Calculated properties

- Co4 Mn1 Se8 (space group F-43m), at T = 600 K: r²SCAN frequency at 50% cumulative lattice thermal conductivity for 100 nm grains 49 cm^-1, frequency at 90% cumulative lattice thermal conductivity for 100 nm grains 105 cm^-1
- Ca1 P2 Sr1 Zn1 (space group Cmc21): HSE06 with spin–orbit coupling 600 K intrinsic carrier concentration 3.8e+15 per cm³, 900 K intrinsic carrier concentration 1.7e+17 per cm³
- Ge2 N2 O1 (space group Cmc21): r²SCAN germanium phonon band centre 295 cm^-1, oxygen phonon band centre 465 cm^-1, nitrogen phonon band centre 630 cm^-1
- Ba1 Ge2 O5 (space group Cmce), electrons in the conduction band: HSE06 with spin–orbit coupling thermopower at 900 K for a doping level of 1e+18 cm⁻³ -496 μV K⁻¹, thermopower at 900 K for a doping level of 1e+19 cm⁻³ -301 μV K⁻¹, thermopower at 900 K for a doping level of 1e+20 cm⁻³ -125 μV K⁻¹